Crystal; System; Method; Remark; Assigned motion's contribution to the vibrational band [%]
hydroxylated α-cristobalite SiO2(101) (single silanols, 4.9 OH/nm²); "band of the bend of OH bonded to Si (mixed with the Si-O stretch of OH bonded to Si; 2 modes per cell) at the reacting site after the step O-MoCl4* + H2O → O-MoCl3(OH)* + HCl (earlier: MoCl5 binds at O-H and loses Cl as HCl), 1.6 nm² cell"; r²SCAN+rVV10; the product may have lower forms; 51